r2SCAN+rVV10 gives monoclinic Ba2N2At (C2/c) a calculated VBM–CBM gap of 0.00 eV.
DFT-HSE06 gives NiSe (P-3m1) a calculated VBM–CBM gap of 0.00 eV.
DFT-HSE06 predicts that Cd6FeO8 (I4/mmm) has a calculated VBM–CBM gap of 1.21 eV.
DFT-HSE06 gives monoclinic KTl2NpBr8 (C2/m) a calculated VBM–CBM gap of 0.58 eV.
DFT-HSE06 gives trigonal TbTmCF2 (P3m1) (remark: 4f levels left out) a calculated VBM–CBM gap of 1.95 eV.
DFT-HSE06 gives monoclinic C14H14ClNO5 (P21) a calculated VBM–CBM gap of 3.06 eV.
r2SCAN+rVV10 predicts that K8AuI3Br4 (R-3m) has a calculated VBM–CBM gap of 4.01 eV.
r2SCAN+U gives triclinic V5Sb(PO4)6 (P1) a calculated VBM–CBM gap of 0.30 eV.